Simulation summary

Ti6NiAl2 in P-62m
functional: r2SCAN meta-GGA
principal EFG component Vzz at the Ni site: 8.25 ×10²¹ V/m²
quadrupole asymmetry parameter for nickel: 0.00
size of the Ni NMR quadrupolar coupling CQ: 32.3 MHz
highest pure quadrupole resonance frequency of nickel: 16.2 MHz
principal EFG component Vzz at the Al site: 2.98 ×10²¹ V/m²
quadrupole asymmetry parameter for aluminum: 0.00

Sr5InAl5 in P-6m2
functional: r2SCAN meta-GGA
nearest-neighbour spacing d(Al–Al): 2.72 Å
closest Sr–Al contact distance: 3.34 Å
closest Sr–In contact distance: 3.39 Å

monoclinic Ba2SrGe12O27 in C2, No. 5
functional: r2SCAN meta-GGA
B0: 99 GPa

tetragonal La2CoGaSn in P4/mmm, No. 123
functional: r2SCAN meta-GGA
volume-normalised absorption cross-section of a small spherical particle in water over 400–700 nm: 14 μm²/μm³
volume-normalised absorption cross-section of a small spherical particle in water over 700–1350 nm: 5.1 μm²/μm³

orthorhombic Ag2SeBr5 in Cmcm, No. 63
functional: r2SCAN+rVV10
ωp: 2.70 eV
root-mean-square Fermi velocity: 11.2 ×10⁵ m/s
bulk resistivity × electron mean free path: 75.5 ×10⁻¹⁶ Ω m²
ωp,min: 0.11 eV
maximum Drude plasma frequency: 4.67 eV
electrical resistivity times electron mean free path (ρ·λ) for transport along the best axis: 25.2 ×10⁻¹⁶ Ω m²

Ti4Fe5Ga in P4/mmm
functional: r2SCAN meta-GGA
volume dependence of the magnetic moment, ∂ln m/∂ln V: 14.4
hydrostatic bulk modulus: 174 GPa

triclinic RuIrTe6 in P-1, No. 2, iridium-193 Mössbauer spectra
functional: r2SCAN+rVV10
δIS (Ir, rel. to Ir metal): -0.65 mm/s

orthorhombic Sc3RuRh2Ge3 in Amm2, No. 38
functional: r2SCAN meta-GGA
mean Bader charge on scandium atoms: 1.60 e
mean Bader charge on ruthenium atoms: -0.78 e
mean Bader charge on rhodium atoms: -0.89 e
mean Bader charge on germanium atoms: -0.75 e

CaLa2Cu2 in P4/mbm
functional: r2SCAN meta-GGA
principal EFG component Vzz at the Ca site: 1.21 ×10²¹ V/m²
quadrupole asymmetry parameter for calcium: 0.00
size of the Ca NMR quadrupolar coupling CQ: 1.20 MHz
highest pure quadrupole resonance frequency of calcium: 0.257 MHz
principal EFG component Vzz at the La site: -4.09 ×10²¹ V/m²
quadrupole asymmetry parameter for lanthanum: 0.31

tetragonal NiZnGe in P4/nmm, No. 129
functional: HSE06 hybrid DFT
calculated E_gap: 0.0 eV

tetragonal Ca2RhPdN in P4/mmm, No. 123
functional: r2SCAN meta-GGA
V/N: 18 A^3/atom

rhombohedral Tl2CdIn3F12 in R-3m, No. 166
functional: r2SCAN meta-GGA
electronic density of states N(EF) with SO coupling: 0.27 per eV per atom

monoclinic Mg2Ni9P3 in C2/c, No. 15
functional: r2SCAN meta-GGA
mean Bader charge on magnesium atoms: 1.63 e
mean Bader charge on nickel atoms: -0.18 e
mean Bader charge on phosphorus atoms: -0.56 e

tetragonal Sc2IrPt3Sn4 in P-4m2, No. 115
functional: r2SCAN meta-GGA
real part of the dielectric constant at a wavelength of 633 nm: 0.25
Im(ε) at 633 nm: 23

hexagonal ScFe6P4 in P-6m2, No. 187
functional: r2SCAN meta-GGA
remark: metallic, and in good metals electrons carry most of the heat
ratio of bulk to shear moduli (K/G): 1.28
longitudinal sound velocity vL: 6.50 km/s
transverse sound velocity: 4.02 km/s
vm: 4.44 km/s
Debye temperature: 578 K
κ_min: 1.5 W/m-K

hexagonal SrPd2Pt3 in P6/mmm, No. 191
functional: r2SCAN meta-GGA
imaginary dielectric function ε2 (interband only) at 3 eV: 11
imaginary dielectric function ε2 (interband only) at 5 eV: 4.4